ωB97X-D3(BJ) predicts that the gas-phase oxidative addition NbCp(CO)3 + SiH2Cl2 → NbH(SiHCl2)Cp(CO)3 has a net charge on the Nb atom in reactant 1 by Hirshfeld partitioning of 0.40 e, a bond distance d(Si–H) (reactant 2, reacting bond) of 1.47 angstrom, a BO_Mayer(Si–H) of the reacting bond in reactant 2 of 0.94 and a Hirshfeld atomic charge q(Si) in the second reactant of 0.35 e.